{"formula": "Ge(110):H (1 H per top Ge)", "case": "etch step (*Ge)(*GeH)2Ge• + BCl3(g) → (*Ge)(*GeH)2GeCl + BCl2(g) (the dangling bond taking Cl from BCl3), 1.36 nm² supercell", "xc": "r2SCAN+rVV10", "Ge-Cl distance at the transition state (a bond that the reaction forms) [Å]": 2.24, "Cl-B distance at the transition state (a bond that the reaction breaks) [Å]": 2.58}